Computed values

1. Ga4Al3As7 [R3]: DFT (PBEsol) volume per atom 22.8 Å³/atom
2. Nb12MoW3 [I4/mmm], -0.5% biaxial strain in the (001) plane: DFT (r2SCAN) a-axis length 9.184 Å, cell length c 6.538 Å, ρ 10.61 g/cm^3, ⟨dNN⟩ 2.815 Å, shortest Mo–neighbor distance in the first coordination shell 2.814 Å, maximum first-shell bond length around molybdenum 2.814 Å
3. rhombohedral Lu6MoO12 [R-3], -3% uniaxial strain along [0001]: DFT (PBEsol) hole effective mass (harmonic mean over directions) 2.024 m_e, E(ε) − E(0) 9.075 meV per atom, tension-positive uniaxial stress -7.528 GPa
4. hexagonal W4AuGeC2 [P-6m2, #187], at the lattice parameters of Cr4AuGeC2: DFT (PBEsol) ⟨dNN⟩ 2.153 Å, ⟨d⟩ from the W site to its 3 NNs 2.018 Å
5. monoclinic KBi2NbSe6 [C2/m, #12]: SevenNet-0 (machine-learned potential) (remark: without LO-TO splitting) highest-frequency Γ mode without LO–TO splitting 323 cm-1
6. tetragonal strontium stannate [P4/mbm, #127], at the lattice parameters of CaSnO3: DFT (r2SCAN) photon energy at which the absorption coefficient reaches 10 μm⁻¹ 4.827 eV, optical reflectance for 589 nm light 10.61 %, refractive index at a wavelength of 589 nm 1.966, k at 589 nm 0.000, refractive index at a wavelength of 193 nm 2.276, k at 193 nm 0.281
7. monoclinic BaSiP2O8 [C2/m, #12], ε_biax = -2.4% in the (001) plane: DFT (r2SCAN) calculated Eg (direct) 6.276 eV
8. cubic CsVCl6 [F-43m, #216]: B3PW91 calculated energy band gap 2.41 eV